First-principles data

According to a fit to the RPA's screening (on r²SCAN's bands), the lithium magnesium selenide Li₂MgSe₂ (P-3m1, No. 164) has a screening wavenumber of 1.19 Å⁻¹.